Computed values

crystal & case & method & remark & E_B − ⟨E_B⟩ for Hf 4f (average taken inside the amorphous HfO2 without the defect) [eV] \\
\hline
amorphous HfO2 on amorphous SiO2 & Hf atom (bonded to 6 O at 2.01 to 2.21 Å; bonded to the added O; 1.4 Å into the amorphous HfO2 from the interface) at interstitial O (charge +2; 1.8 Å into the amorphous HfO2 from the interface) in a stack & HSE06 ΔSCF & atoms' shifts narrowly missed their lab check; one small model of the interface; includes a wider rearrangement of the stack; atoms move off their sites; the frozen core made Hf's shifts 21% too large in test molecules & 0.62 \\